Computed values

When ordered In0.5Ga0.25Al0.25P in No. 8 is calculated with GW (G0W0 from HSE06), the computed band gap is 2.11 eV. Experimentally, In0.5Ga0.25Al0.25P (alloy, F-43m) has a band gap of 2.25 eV (disordered alloy, at direct-indirect crossover composition).
When CsVOBr2Cl2 in C2 is calculated with HSE06, the computed band gap is 2.34 eV.
We ran HSE06 on antiperovskite Co3MgC in No. 221 and found that its computed band gap is 0.00 eV.
When BeZn5SSe5 in No. 6 is calculated with HSE06, the computed band gap is 2.76 eV.